DFT results

AuAgNi₈La₄Sb₆ [I4̄2m]
functional: WC
DOS near EF (about ±0.4 eV): 0.603 states/eV per atom

SnPdMgLi [F4̄3m]
functional: DFT-r2SCAN
DOS near EF (about ±0.4 eV): 0.287 states/eV per atom